When an O atom (neighbours Ga at 1.84 Å (which has 4 O), Ga at 1.88 Å (5 O), Zn at 2.02 Å (5 O), Zn at 2.25 Å (5 O)) in amorphous In-Ga-Zn-O (In:Ga:Zn = 1:1:4) (defect-free, quenched sample 6) is calculated with r2SCAN ΔSCF (remark: not checked against measurements; a learned potential made the glass), the O 1s core-level shift (CLS) from the mean O binding energy in the pristine film is 0.08 eV.